Simulation summary

Within DFT-PBE, BaPt [P63/mmc] is found to have a density of 8.89 g/cm³, an energy above competing phases of -58 meV/atom, a cohesive energy of 4.51 eV/atom and a states at Fermi level of 0.25 per eV per atom.

Tl₃AsS₃ [R3c] was studied in hybrid DFT (HSE06), where its calculated least direct gap equals 1.96 eV.

Within DFT (r2SCAN), Zn2Si2BN5 [C2] is found to have a density of 4.83 g/cm³, an energy above competing phases of 153 meV/atom and a cohesive energy of 5.14 eV/atom.

sodium thallium chromium chloride (NaTl₂CrCl₆) [P3̄m1] was studied in r2SCAN+U, where its volume equals 28.3 Å³ per atom.

Within DFT (r2SCAN), Pa₂SiSe [R3̄m] is found to have a shear modulus of 53 GPa and a Young's modulus of 137 GPa.

strontium beryllium oxide (SrBe₃O₄) [P6̄2c] was studied in hybrid DFT (HSE06), where its calculated least direct gap equals 5.74 eV, its density equals 3.67 g/cm³ and its energy above competing phases equals -12 meV/atom.

Within DFT (r2SCAN), MgAg4Al3 [Im-3m] is found to have a shear modulus of 17 GPa and a Young's modulus of 49 GPa.

lanthanum uranium oxide (La₂U₂O₉) [P3̄m1] was studied in r2SCAN, harmonic, where its lowest optical phonon at Γ (negative if imaginary) by r2SCAN equals 56 cm⁻¹, its highest phonon at Γ without the LO shift by r2SCAN equals 746 cm⁻¹, its lowest phonon among the waves that double the cell (negative if imaginary) by r2SCAN equals 32 cm⁻¹, its most imaginary phonon (negative, or 0 if there is none) by r2SCAN equals 0 cm⁻¹, its top of the phonon spectrum by r2SCAN equals 800 cm⁻¹ and its mean phonon frequency by r2SCAN equals 307 cm⁻¹.